{"formula": "gaseous Rh(CO)4", "case": "name: tetracarbonylrhodium", "xc": "binary-encounter-Bethe (BEB) theory on Hartree-Fock orbitals with an ωB97M-V threshold", "remark": "not checked against measurements; Hartree-Fock's electronic state may differ from DFT's", "total electron-impact ionization cross section at 8 eV [Å²]": 0.0680, "total electron-impact ionization cross section at 10 eV [Å²]": 0.283, "total electron-impact ionization cross section at 12 eV [Å²]": 0.685, "total electron-impact ionization cross section at 15 eV [Å²]": 1.63, "total electron-impact ionization cross section at 20 eV [Å²]": 3.56, "total electron-impact ionization cross section at 30 eV [Å²]": 8.15}